Calculated properties

We ran r²SCAN on RbVO₂(SO₄)·3H₂O (P2₁) and found that its nearest neighbours (H–O) is 0.97 Å, its nearest neighbours (S–O) is 1.45 Å, its nearest neighbours (V–O) is 1.61 Å and its nearest neighbours (Rb–O) is 2.89 Å. When the strontium iron platinum oxide Sr₂FePtO₆ (P2₁/c) is calculated with r²SCAN+U, the vibrational free energy (50 K) is 55 meV/atom, the vibrational free energy (100 K) is 53 meV/atom, the vibrational free energy (200 K) is 42 meV/atom, the vibrational free energy (298 K) is 22 meV/atom, the vibrational free energy (600 K) is -78 meV/atom and the vibrational free energy (1000 K) is -266 meV/atom.